First-principles data

According to DFT (LDA), Al₂Ru [I4/mmm, no. 139] (P = 5 GPa) has a lowest optical phonon at the zone centre (negative if imaginary) of 271.1 cm⁻¹.
According to PET-OMat-S (machine-learned potential), ZrTi2CoSi4 [Pm] has a lowest optical phonon at the zone centre (negative if imaginary) of 126.6 cm⁻¹.
At the DFT-PBEsol level, C₂HfNb [P4/mmm, no. 123] shows a lowest optical phonon at the zone centre (negative if imaginary) of 192.6 cm⁻¹.
At the DFT-PBEsol level, CP₄Zr₄ [I4/mmm, no. 139] (+0.75% isotropic strain within the (001) plane) shows a lowest optical phonon at the zone centre (negative if imaginary) of 30.67 cm⁻¹.